* cubic GaBa3O (space group Pm-3m, no. 221): r2SCAN meta-GGA E_f -1.29 eV/atom
* SrAg2S2 (space group I41/amd): DFT (PBEsol) E_f -0.91 eV/atom
* trigonal Sn4Pb2Se5Te (space group P3m1, no. 156): MACE-MPA-0 (machine-learned potential) E_f -0.45 eV/atom
* orthorhombic RhLiF4 (space group Cmmm, no. 65): RPA@r2SCAN E_f -2.13 eV/atom
* orthorhombic CuRb2Br3Cl (space group Amm2, no. 38): MACE-MPA-0 (machine-learned potential) (remark: not the ground state) E_f -1.35 eV/atom
* rhombohedral GeSb2Se2Te2 (space group R-3m, no. 166): r2SCAN meta-GGA E_f 0.00 eV/atom
* tetragonal Sn3In (space group I4/mmm, no. 139): r2SCAN meta-GGA E_f 0.17 eV/atom
* cubic GaLa3O (space group Pm-3m, no. 221): DFT (PBEsol) E_f -1.44 eV/atom
* GaScAl2N4 (space group Cm): rVV10 (remark: doubtful: it includes the strain energy of another functional's geometry) E_f -1.07 eV/atom
* Pb2Hg3Te5 (space group I-4m2): r2SCAN meta-GGA E_f -0.19 eV/atom
* monoclinic BaAs2Bi (space group C2/m, no. 12): DFT (PBEsol) E_f -0.52 eV/atom
* tetragonal AsVO4 (space group I4_1/amd, no. 141): DFT (PBEsol) E_f -1.73 eV/atom
* monoclinic In3Hg2CdSb3O3 (space group Cm, no. 8): HSE06 hybrid DFT E_f -0.39 eV/atom
* triclinic Nb4Ta4VHf (space group P-1, no. 2): HSE06 hybrid DFT E_f 0.06 eV/atom
* orthorhombic Al5N4P (space group Imm2, no. 44): r2SCAN+SOC E_f -1.26 eV/atom
* orthorhombic Zn4AuNi3Sr2 (space group Amm2, no. 38): HSE06 hybrid DFT E_f -0.21 eV/atom
* Nb4MoAl (space group P4/mmm): PET-MAD-S 1.6 (machine-learned potential) E_f -0.10 eV/atom
* full-Heusler AuBa2Sb: vdW-DF3-opt1 E_f -1.01 eV/atom
* rhombohedral Bi2Au3Na2Cs (space group R-3m, no. 166): optPBE-vdW (remark: doubtful: it relaxed to a cell whose proportions differ from the given one's by over 8%) E_f -0.36 eV/atom
* orthorhombic PdRhWV (space group Pmmm, no. 47): HSE06 hybrid DFT E_f -0.20 eV/atom
* tetragonal GaBa3O4F (space group I4/mcm, no. 140): r2SCAN meta-GGA E_f -2.96 eV/atom
* Y4GaSi3 (space group Cm): PET-OMat-S (machine-learned potential) E_f -0.82 eV/atom
* cubic PbMn3 (space group Fm-3m, no. 225): r2SCAN+rVV10 (remark: not the ground state) E_f 0.25 eV/atom
* tetragonal Pd4Ru2Sc3Zr3 (space group I4/mmm, no. 139): HSE06 hybrid DFT E_f -0.89 eV/atom